First-principles data

compound	space group	system	functional	result
titania-II	Pbcn	+1% uniaxial strain along [001], other dimensions held	GFN1-xTB (tight binding)	energy relative to the unstrained cell 0.831 meV/atom; uniaxial stress, positive in tension 2.847 GPa
Cu2SnS3	Cc	-2.4% uniaxial strain along [010]	DFT-LDA	energy relative to the unstrained cell 3.027 meV/atom; uniaxial stress, positive in tension -2.084 GPa
cubic strontium titanium oxide	-	+0.75% shear strain between [110] and [001]	CHGNet 0.3.0 (machine-learned potential)	energy relative to the unstrained cell 0.179 meV/atom; shear stress 0.627 GPa
copper(II) oxide	P42/mmc	+1.5% biaxial strain in the (001) plane, other dimensions held	PET-OMAD-S (machine-learned potential)	energy relative to the unstrained cell 3.963 meV/atom; mean in-plane stress, positive in tension 3.826 GPa